| Crystal | Symmetry | Case | Theory | Shortest Ar-Ti distance [Å] | Shortest Ar-Al distance [Å] | Distance of Ar from the nearest ideal Al site (a vacated one) [Å] |
|---|---|---|---|---|---|---|
| TiAl3 | I4/mmm | interstitial Ar, most stable site, Ar takes a site of Al and pushes that atom out, Ar next to 4 Ti and 8 Al, host Al displaced off the lattice sites | DFT (r2SCAN) | 2.73 | 2.96 | 0.02 |